First-principles data

Compound  Space group  Case  Method  Result
Sr₂Li₂CuAgO₄  #5  -  HSE06  calculated band-gap energy 3.26 eV
Mn₂PtNi₉(0001) surface  #164  18.4 Å film  r2SCAN  calculated band-gap energy 0.00 eV
MgCd₂Zn₃Te₆  #25  point defect Cd_Te (q = 0) (site 3 of 6), 24-atom cell  DSH  calculated largest energy gap near the Fermi level 1.244 eV; calculated E_gap (HOMO-LUMO) 0.000 eV
V₃CrMn  #15  point defect Cd_Mn, 1 in 6  PBEsol  DOS near E_F (about ±0.4 eV) 0.760 states/eV per atom